First-principles data

According to vdW-DF, the (100) SrPdAgAs2 surface (P4/nmm) (d_slab = 6.6 Å) (remark: doubtful: it includes the strain energy of another functional's geometry) has a γ_surf of 0.78 J m-2.

At the rVV10 level, an isolated sheet of Nb3SBr7 (P3m1) (2L) (remark: doubtful: the gap is so narrow that the bands may be crossed or inverted) shows a calculated band-gap energy of 0.07 eV.

According to PBEsol, As substituting for Si in Pt3Si (Pnma) (1 in 8) has an average DOS within approximately ±0.4 eV of the Fermi level of 0.315 states/eV per atom.

According to PET-OMat-S (machine-learned potential), Au at the Fe position in Cr3Fe3GeAs2 (P31m) (sublattice concentration 1/9) has a substitution energy of 1.24 eV.

At the r2SCAN level, As substituting for Sb (next to 3 Ca, 1 Hf and 2 Zr) in Ca2HfZrSb4 (P2/m) (1 in 16) shows a substitution energy of -0.68 eV.

According to PBEsol+D3(BJ), SrSiAs2 (I-42d) has an electron effective mass of 0.37 m_0.

According to r²SCAN+D3(BJ)-ATM, an isolated sheet of CdI2 (R-3m) (1L) has an electron effective mass of 0.47 m_0.

According to PET-MAD-S 1.6 (machine-learned potential), the (100) HfPt8 surface (I4/mmm) (d_slab = 12.6 Å) has a γ_surf of 2.22 J m-2.

According to r2SCAN, Sn at the Al position (site 4 of 4) in WMoPtAl9 (P312) (sublattice concentration 1/27) has a substitution energy of 1.31 eV.

According to HSE06, the (110) surface of RhPt (I41/amd) (5.4 Å film) has a calculated band-gap energy of 0.00 eV.

According to r2SCAN, MgZnTe2 (Pmn21) has a Hill-averaged shear modulus GH of 18.31 GPa, a polycrystalline Young's modulus (Hill) of 48.09 GPa, a Poisson's ratio (Hill) of 0.314, a polycrystalline longitudinal sound velocity of 3.818 km s⁻¹, a transverse elastic wave velocity in the polycrystal of 1.990 km s⁻¹ and a Debye temperature from elastic wave velocities of 211.1 K.

According to r2SCAN, H2MnOCl2 (Pnma) has a maximum local spin moment of 4.348 μB.